First-principles data

Li₄Mg₂HfZr₃N₈ in #166
functional: r2SCAN
net magnetic moment: 0.00 μB per atom

LiCaLaWO₆ in #7, (010)-oriented surface
functional: r2SCAN
surface energy: 0.85 J/m²

B19 MoIr in #51, (011)-oriented surface
functional: r2SCAN
work function: 4.63 eV

Ni4B3 in Pnma, (101) surface, no spin
functional: PBEsol
surface energy: 2.52 J/m²

Ge₂Si in #74
functional: QSGW with the vertex
band gap by QSGW with the vertex: 1.12 eV
least direct gap by QSGW with the vertex: 1.14 eV

Sc₄Mo₁₂N₂₁ (scandium molybdenum nitride) in #8, (101)-oriented surface
functional: PBEsol
surface energy: 2.49 J/m²

Al10Si2O19 in Pm, interstitial Cl
functional: the study of a defect (r²SCAN, against HSE06's band edges, with one trapped carrier's self-interaction removed)
defect's formation energy in mid-gap, under the growth that favours it: 0.10 eV
mid-gap cost of interstitial Cl from its element: -1.10 eV

LiScNiGe in F-43m, (210) surface, no spin
functional: r²SCAN+rVV10
surface energy: 1.64 J/m²

CsHf12In3Bi3 in P-3m1
functional: r²SCAN+rVV10, for its lowest face
surface energy: 0.16 J/m²
work function: 2.14 eV

RbPd₂Sb₂ (rubidium palladium antimonide) in #12
functional: r²SCAN+rVV10
energy of the cheapest swap of two unlike atoms: 2.16 eV

K₂MgSiS₄ in #125
functional: HSE06
calculated band gap: 4.17 eV

K2PdS in Cmme
functional: HSE06
calculated least direct gap: 2.13 eV
calculated band gap with spin-orbit coupling: 2.09 eV
density: 3.08 g/cm³
energy above competing phases: 131 meV/atom

Hf₃GaB₃Sb₂ in #150
functional: PBEsol
calculated band gap: 0.00 eV

Ba₂NiH₄ (barium nickel hydride) in #62, neutral Ba monovacancy
functional: r²SCAN+rVV10
change of the net moment by a vacancy: 2 μB

Li₆BaHf₂Ti₆O₂₀ in #148
functional: r²SCAN+U
shear modulus: 38 GPa
Young's modulus: 100 GPa

Hf₂TiAu₂B₄ (hafnium titanium gold boride) in #71, (001)-oriented surface
functional: r2SCAN
work function: 5.08 eV